crystal, symmetry, system, method, result
Fe2CuAl3, P4/mmm, "under uniaxial strain of +1.5% in the [110] direction, other dimensions fixed", TM, net moment 0.02 μB/atom
Ba2Sr2P2O, I4/mmm, +1% biaxial strain in the (001) plane, evGW0@r2SCAN, calculated smallest direct gap 1.477 eV
Al2BAs3, P3m1, -, DFT-r2SCAN, volume 19.9 Å³/atom
Au4AgSn3, Pmm2, -, optPBE-vdW, density of states within about 0.2 eV of the Fermi level 0.383 states/eV per atom